{"formula": "anatase TiO2", "sg": "I41/amd", "case": "N on O's site, charge 0, spin 1/2, about C2v symmetry, nucleus: O with 3 Ti at 1.91 to 1.97 Å, 3.83 Å from the atom with the most spin, mean of 2 alike", "xc": "HSE06", "remark": "this charge is never the stable one", "smallest-magnitude principal value of the ¹⁷O hyperfine tensor [MHz]": 1.46, "¹⁷O HFC principal value A_ii (second largest in magnitude) [MHz]": 1.73, "¹⁷O principal hyperfine coupling constant (largest in magnitude) [MHz]": 2.42, "core contribution to the ¹⁷O Fermi contact term [MHz]": -0.02}
{"formula": "1T-RhTe2", "case": "at the r2SCAN equilibrium geometry", "xc": "PBEsol + Boltzmann transport with a constant mean free path", "remark": "the same calculation in r2SCAN missed its lab check; without dispersion, so weakly bound layers or chains may lie too far apart", "295 K ordinary Hall coeff. (low field, B along a, − for electrons, + for holes) [×10⁻¹⁰ m³/C]": 1.19, "low-field ordinary Hall coeff. (295 K, B ∥ c, n-type negative) [×10⁻¹⁰ m³/C]": 3.62, "ordinary Hall coefficient R_0 in the weak-field limit at 295 K, averaged over directions (negative for electron-like carriers) [×10⁻¹⁰ m³/C]": 2.00}